Formula	Symmetry	Theory	Remark	Bulk modulus [GPa]
LaCrH6	R-3m	r2SCAN	not the ground state	60